We ran transition-state theory on r2SCAN+rVV10 on the reaction MoCl5 → MoCl4* + Cl* (opening one of the surface's Si-O bonds) on amorphous SiO2 with 4.1 Si-CH3 groups/nm² (1.45 nm² slab cell, gas phase at 10 Pa) (remark: this method missed its lab check on sticking probabilities; may include the release of crowding strain; one patch of a glass that a learned potential made; the slab may have a lower form; with estimated vibrations) and found that its log10 of the frequency factor for reaction of the adsorbed molecule in s⁻¹ at 250 °C is 11.4 and its common logarithm of the forward reaction rate coefficient (per second, from the adsorbed state) at 250 °C is -5.5.
When the B step (close-packed, with a triangular microfacet) on the N-ended (111) surface of TiN [Fm-3m] (unreconstructed, one layer high, from the vicinal (221) surface with terraces 8.6 Å wide, second lowest-energy edge termination in PBEsol at midway chemical potentials, whose least coordinated atom is N with 2 neighbours, with 0.33 more N atoms per period than the crystal and its terraces would have) is calculated with LDA on rescaled PBEsol geometries (remark: such dipoles came out smaller than the few measured ones), the step-induced dipole moment μ per edge repeat (μ > 0 lowers the work function) is -0.163 D.